Calculated properties

We ran r2SCAN on HSE06 geometries on the complex formed by Si replacing Al and a N interstitial in wurtzite aluminum nitride in P6_3mc (charge -1, spin 1/2, about C1 symmetry, nucleus: Al with 5 N at 1.92 to 2.08 Å, 2.94 Å from the atom with the most spin) (remark: this charge is never the stable one; the isotropic part lacks core polarization) and found that its a_iso(²⁷Al) is 29.0 MHz and its ²⁷Al anisotropic hyperfine constant b (A∥ = a + 2b) is 1.39 MHz.

We ran PBEsol on HSE06 geometries on the complex formed by La replacing Al and a Cu interstitial defect in alpha-alumina in R-3c (charge 0, spin 1/2, about C1 symmetry, nucleus: Al with 6 O at 1.77 to 2.11 Å, 4.08 Å from the atom with the most spin) (remark: this charge is never the stable one; the isotropic part lacks core polarization) and found that its a_iso(²⁷Al) is 41.1 MHz and its ²⁷Al anisotropic hyperfine constant b (A∥ = a + 2b) is 1.41 MHz.